First-principles data

crystal & space group & method & calculated band gap [eV] \\
\hline
orthorhombic Li3Bi2O2F5 & Cmc21 & DD-r2SCANH with spin-orbit coupling & 5.79 \\
monoclinic Li3Zn2B2O5(BO3) & Cm & r2SCAN meta-GGA & 4.10 \\